At the B2GP-PLYP-D3(BJ)//ωB97X-D3(BJ) level, the gas-phase dissociative electron attachment e⁻ + SeH(tBu) → Se(tBu) + H⁻ (remark: not checked against measurements) shows a thermochemical threshold energy at 0 K of 2.63 eV.
According to r2SCAN, an In atom (bonded to 6 O; 2.95 Å from the defect) at an O vacancy holding two H (charge +2; as one H on metal and a hydroxyl; the missing O was bonded to 1 In and 2 Ga; nearest metals Ga at 1.7 Å, Ga at 2.2 Å, In at 2.4 Å, In at 3.2 Å and Ga at 3.4 Å) in amorphous In-Ga-O with In:Ga = 3:1 (remark: not checked against measurements; a learned potential made the glass; includes a lasting rearrangement of the glass; without the cell's charged background, about 0.2 eV higher per unit of positive charge; with the core hole its sign may differ) has an initial-state In 1s binding-energy shift (relative to its element's mean in the defect-free film) of 0.32 eV and an initial-state In 1s binding-energy shift (relative to the same atom without the defect) of 0.06 eV.
According to r2SCAN with HSE06 band edges, molybdenum in an interstitial position in GaAs (dopant-favourable growth limit, μ_Mo − μ_Mo(elemental) = -0.13 eV) (remark: a lower state may be missing; not checked against measurements) has a formation energy with Fermi level at valence band top (charge +2) of 2.80 eV, a formation energy with Fermi level at valence band top (charge +1) of 3.13 eV, a formation energy with Fermi level at valence band top (charge 0) of 3.89 eV and a formation energy with Fermi level in mid gap of 3.81 eV.
According to r2SCAN, a complex of a substitutional carbon dopant and a substitutional gallium dopant in Si (charge -1, C3v symmetry, local vibrational mode: the highest of 2, 2-fold degenerate) has a harmonic wavenumber of 644 cm-1, a harmonic wavenumber (64-site cell, one k-point) of 637 cm-1 and a harmonic wavenumber (¹³C in place of ¹²C at the defect's C) of 623 cm-1.